Calculated properties

Q: What does TASK give for a palladium atom occupying a titanium lattice site (Pd_Ti) in TiN (Pd doping level: 12.5%)?
A: The density of states within about 0.4 eV of the Fermi level is 0.477 states/eV per atom.

Task: estimate the DFT-LDA result for a (10-10)-oriented surface of Cu₂Al [P-3m1] (d_slab = 10.7 Å).
Answer: work function 4.68 eV

Task: estimate the EV93 result for a cadmium atom occupying a silver lattice site (Cd_Ag) (8-fold site) in La₄Ag₃Cu [P4/mmm] (sublattice concentration 1/12).
Answer: density of states within about 0.4 eV of the Fermi level 1.103 states/eV per atom

Q: What does r²SCAN give for a neutral iridium vacancy (V_Ir) in Ir₂AuZn₄ [Cmmm] (28-atom supercell)?
A: The density of states within about 0.4 eV of the Fermi level is 0.275 states/eV per atom.

Q: What does MS-PBEl give for a beryllium atom occupying a gallium lattice site (Be_Ga) in CsCl-type CoGa (sublattice concentration 1/16)?
A: The density of states within about 0.4 eV of the Fermi level is 0.504 states/eV per atom.

Q: What does GGA-PBEsol give for a (11-20)-oriented surface of ordered InP₀.₇₅Sb₀.₂₅ [R3m] (d_slab = 4.3 Å)?
A: The surface energy is 0.46 J/m².

Task: estimate the DFT-LDA result for Mg4SiGeO8 [P3m1].
Answer: computed band gap 3.94 eV

Q: What does DFT-LDA give for Ge substituting for Al in L12 TiAl3 [Pm-3m] (1 in 24)?
A: The density of states within about 0.4 eV of the Fermi level is 0.565 states/eV per atom.

Q: What does r²SCAN give for Pb substituting for Au (site 2 of 2) in ScAuO3 [Cmmm] (1 in 6)?
A: The lattice constant a is 8.116 Å, the lattice constant b is 10.24 Å, the lattice constant c is 3.168 Å, the mean distance from the doped site to its 4 nearest neighbours is 2.074 Å and the change in volume per atom is 2.389 %.

Q: What does r²SCAN give for a neutral magnesium-on-platinum antisite (Mg_Pt) (12-fold site) in MgPt₅Sn [P4/mmm] (28-atom supercell)?
A: The mean outward shift of the defect site's first shell of neighbours is 0.003 Å and the largest shift of a host atom is 0.095 Å.

Q: What does r²SCAN give for Cs₂CaZn₂SeS₃ [Cm]?
A: The transverse speed of sound in a polycrystal is 2.118 km/s and the elastic Debye temperature is 231.9 K.

Q: What does GGA-PBEsol give for a (110)-oriented surface of IrCoGa₂ [P4/mmm] (d_slab = 8.3 Å)?
A: The work function is 5.03 eV.

Q: What does r²SCAN give for a neutral beryllium vacancy (V_Be) in BeZnS₂ [I-42d] (32-atom supercell) (remark: doubtful: the moment doesn't fit the electron count, so bands are partly filled on this k-mesh)?
A: The net spin moment of the cell is 1.788 μB and the largest spin moment on one atom is 0.228 μB.

Q: What does rVV10 give for Heusler ScPd₂In [Fm-3m]?
A: The computed band gap is 0.00 eV.

Q: What does r²SCAN give for BaVNiAs₂ [I-4m2]?
A: The lowest optical phonon at the zone centre (negative if imaginary) is 79.20 cm⁻¹.

Task: estimate the r2SCAN-L result for Ca2CuO3 [Immm].
Answer: density of states within about 0.4 eV of the Fermi level 0.133 states/eV per atom